First-principles data

one Pt atom replacing one Al atom 1.1 Å under the Al-terminated (110) face of Al3Ta by rev-vdW-DF2 (remark: this method missed its lab check on pure metals) => substitution energy (Pt taken from solid Pt, Al returned to solid Al) -0.64 eV, segregation energy (from the like site 4.0 Å deep, negative if this site is favored) -0.65 eV
reaction cyclo[CCCHCHCH]* → CHCHCHCC* on Ni-terminated δ-Ni2Si(100) (axes b < a < c) by harmonic transition-state theory on RPBE//rev-vdW-DF2 => log10 of the forward rate constant in s⁻¹ (200 °C) -0.7, log10 of the forward rate constant in s⁻¹ (300 °C) 1.7, log10 of the forward rate constant in s⁻¹ (400 °C) 3.4, log10 of the backward rate constant in s⁻¹ (300 °C) 9.1
hydrolytic cleavage of the gallium–nitrogen bond of the GaN model compound GaCl2(H2O)-NH2 by H3O⁺ in aqueous acid, 3 more waters included explicitly, 1 mol dm⁻³ etchant, proceeds by hydrolysis by LC-ωPBE-D3(BJ)/SMD//B3LYP-D4 (remark: this method missed its lab check; the metal has fewer neighbors than in many solids, so may react far more easily than its film; the metal may hold too few waters; ωB97M-V's barriers on metals are below measured ones) => Gibbs energy barrier at 25 °C (largest rise from the reactants or any minimum reached first) 64.2 kJ/mol, log10 of the Eyring rate per bond in s⁻¹ (25 °C, 1 mol/L of etchant) 1.5
the reaction CH3CHCHC* → CH2CHCHC* + H* on Al-terminated θ-CuAl2(001) by r²SCAN+rVV10//rev-vdW-DF2 (remark: not checked against measurements) => reaction energy (each species adsorbed separately) 0.32 eV
low-density a-InGaZnO4 (ρ = 4.75 g/cm³), In atom (bonded to 5 O at 2.06 to 2.20 Å), undefected host, quenched structure no. 5 by HSE06 on r²SCAN geometries (remark: such values missed their lab check, which had only other elements; a learned potential made the glass; the sign means little, as η is near 1) => quadrupole coupling C_Q of ¹¹⁵In 187 MHz
zinc-blende GaAs (F-43m), Sc on Ga's site, neutral, 1e20 defects/cm³ by HSE06 (partly with r²SCAN force constants) + T-matrix and Boltzmann transport (remark: the same calculation in r2SCAN missed its lab check; from a small supercell, whose images affect the defect strongly) => lattice thermal conductivity at 200 K 38.4 W/(m K), lattice thermal conductivity at 400 K 21.7 W/(m K), lattice thermal conductivity at 600 K 15.1 W/(m K)
diamond cubic Si (Fd-3m), Au on Si's site next to interstitial F, charge 0, spin 1, about Cs symmetry, nucleus: Si with 4 Si at 2.35 to 2.37 Å, 3.83 Å from the atom with the most spin, mean of 2 alike by HSE (remark: the ground state is unsure) => net spin on the atom (in its Voronoi cell) 0.010 electrons, net s spin on the atom (in its PAW sphere) 0.002 electrons, net p spin on the atom (in its PAW sphere) 0.001 electrons, net d spin on the atom (in its PAW sphere) 0.001 electrons
AlMeCl2 adsorbed on hydroxylated anatase TiO2(001), with 4.7 terminal OH per nm², coverage 0.78 per nm², intact by r²SCAN+rVV10 (remark: the real surface's reconstruction is left out) => net Bader charge on the adsorbate 0.06 e, vacuum level shift on adsorption 0.58 eV
B_Ni in FM Ni(100) (site depth 1.7 Å) by RPBE on rescaled rev-vdW-DF2 geometries (remark: the same calculation in rev-vdW-DF2 missed its lab check on pure metals) => substitution energy (B taken from gaseous BH3 minus 3/2 H2, Ni returned to ferromagnetic solid Ni) -0.45 eV, segregation energy (from the like site 5.2 Å deep, negative if this site is favored) -0.38 eV
Hf0.5Zr0.5O2 with the monoclinic P21/c structure, Lu acceptors on 6.25% of the cation sublattice, O-site vacancies (1.56%) providing charge compensation, epitaxially strained to the (001) plane of the polar phase at 0% biaxial strain, in its own lowest-energy orientation, single Hf15Zr15Lu2O63 SQS by HSE06 on r²SCAN+rVV10 geometries (remark: not checked against measurements) => computed band gap (counting any defect levels) 5.0 eV
Sb-doped 4H-SiC (P6₃mc, 1.0×10²¹ cm⁻³, 2.08% of Si sites substituted), neutral dopants periodically arranged on hexagonal sites (4 C neighbors, symmetry 3m), undoped lattice constants from r2SCAN, SOC omitted by TASK on r²SCAN geometries (remark: not checked against measurements; another form is close in energy, and other methods may prefer it) => Fermi level above the conduction band edge (undoped host with as many electrons in jellium) 0.382 eV
(101)-oriented α-cristobalite SiO2 with a single-silanol surface concentration of 4.9 × 10¹⁴ cm⁻², B atom (bonded to 3 H, and to O of the surface) of intact adsorbed BH3, θ = 0.61 nm⁻² by r²SCAN+rVV10 => shortest bond length B-H 1.20 Å, longest bond length B-H 1.22 Å, bond length B-O (to the surface) 1.65 Å, height above the adsorbate-free surface's top heavy atom 1.3 Å
Mg replacing Si at a (110) twin boundary in NiSi (MnP-type), solute coverage 1.47 atoms/nm² by r²SCAN + Landauer transport (remark: this method missed its lab check on pure metals' clean boundaries; may not be converged) => specific resistance added to the clean boundary's 0.11 fΩ m², specific resistance 1.28 fΩ m², mean electron reflection probability 43.7 %, Landauer conductance per area 0.3410 ×10¹⁵ S/m²
4 ML MoS2 with layer sequence (AbA)(BcB)(CaC)(BcB), site order: bottom to top, uppercase = anion by optB86b-vdW (remark: not checked against measurements) => mean electrostatic potential at layer 2's atoms minus layer 1's (from the bottom) -50.2 mV, mean electrostatic potential at layer 3's atoms minus layer 2's (from the bottom) -57.8 mV, mean electrostatic potential at layer 4's atoms minus layer 3's (from the bottom) 48.6 mV
interstitial H in amorphous In-Ga-Zn oxide (In:Ga:Zn = 1:1:2), charge -1, with H bonded to Ga at 1.66 Å, Zn at 1.78 Å, and 2.37 Å from the nearest O by r²SCAN (remark: a learned potential made the glass; this method's wavenumbers just missed their lab check) => highest harmonic wavenumber of H 1578 cm-1, Bader charge of H -0.46 e
Al (Fm-3m), under equibiaxial tensile strain in the (100) plane, relaxed along the normal by r²SCAN => in-plane normal stress (along [010], at the highest stress, positive in tension) 7.55 GPa, in-plane normal stress (perpendicular to [010] in the plane, at the highest stress, positive in tension) 7.55 GPa, shortest Al-Al distance (among the unstrained crystal's neighbours, at the highest stress) 2.83 Å, longest Al-Al distance (among the unstrained crystal's neighbours, at the highest stress) 3.07 Å